First-principles data

Calculations on Xe [Fmmm] with PET-OMat-S+D3(BJ) (machine-learned potential) yield a total energy relative to the hexagonal close-packed (A3) phase of 12.97 meV atom⁻¹.